Simulation summary

At the HSE06 level, a neutral Zn-on-Ca antisite in CaZnSbH [P3m1] (36-atom cell, from the pure elements) (remark: doubtful: it includes the strain energy of another functional's geometry) shows a ΔEf of 3.44 eV.
At the optB86b-vdW level, In incorporated on the Sn sublattice in chalcopyrite SnMgSb2 (1 in 10) shows a calculated largest spacing between adjacent energy levels near the Fermi level of 0.326 eV and a calculated electronic gap between occupied and empty levels of 0.000 eV.
According to sX-LDA, the (001) surface plane of CuMgP [P4/nmm, tetragonal] (12.2 Å film) (remark: doubtful: it includes the strain energy of another functional's geometry) has a surface energy of 0.88 J/m^2.
According to PBEsol, the (110) surface of Zr2Al3 [P4/m] (4.7 Å film) has a surface energy of 2.16 J/m^2.
According to r2SCAN, the (110) surface plane of Pt3Sb2 [Ibam, orthorhombic] (22.3 Å film) has a mean distance to the closest neighbouring atom of 2.602 angstrom, a slab thickness d between the centres of the outermost atoms of 21.45 angstrom and a closest atom–atom distance of 2.553 angstrom.
At the AM05 level, the (100) surface plane of Ga4NPAs2 [I-42m, tetragonal] (13.3 Å film) shows a CBM depth below vacuum of 4.39 eV.
At the LDA level, a 2D sheet of gold(I) iodide [C2/m, monoclinic] (4 layers) shows a VBM depth below vacuum of 4.77 eV.
According to rev-vdW-DF2, a 2D sheet of ReSeTe [P-1, triclinic] (2 layers) has a conduction-band effective mass of 1.50 mₑ.
At the HSE12s level, HfPtPd2 [I4/mmm] shows a density of states within about 0.2 eV of the Fermi energy of 0.291 states/eV per atom and a mean magnitude of the group velocity on the Fermi surface of 6.853 10⁵ m/s.
According to HSE06, InZnPd2Pt4Mg8 [P2/m, monoclinic] has a density of states within about 0.4 eV of the Fermi energy of 0.272 states/eV per atom.
At the r2SCAN level, a neutral H interstitial defect in CsClF6 [R-3, rhombohedral] (24-atom cell, from the pure elements) shows a ΔEf of -2.18 eV.
According to PBEsol+DMFT, Co incorporated on the Al sublattice (site 1 of 3) in Al5Rh4Ta [P4/mmm, tetragonal] (1 in 20) has a maximum long-time d-shell magnetic moment in the paramagnetic phase of 1.874 Bohr magnetons and a largest instantaneous d-electron local moment of 1.964 Bohr magnetons.
At the HSE06 level, Sb substituting for Nb (site 2 of 2) in Nb3MnSe6 [P6322] (1 in 12) shows a density of states within about 0.4 eV of the Fermi energy of 0.295 states/eV per atom, a net spin magnetic moment per cell of 17.61 Bohr magnetons and a max. atomic spin moment ms of 4.369 Bohr magnetons.
At the r2SCAN level, As incorporated on the S sublattice in a sheet of TiSSe (1 in 12) shows a work function of 5.92 eV.
At the r2SCAN level, a neutral Ga vacancy (site 2 of 3) in InGaPAs [Pm] (24-atom cell) shows a calculated largest spacing between adjacent energy levels near the Fermi level of 0.568 eV and a calculated electronic gap between occupied and empty levels of 0.000 eV.
According to PBEsol, NiCaSiGe2 [I4mm, tetragonal] has a formation enthalpy of -0.51 eV/atom.